Calculated properties

Q: What does SG4 give for a Sc₂Zn₂Al(100) slab (space group #127) (10.1 Å film)?
A: The WF is 3.26 eV.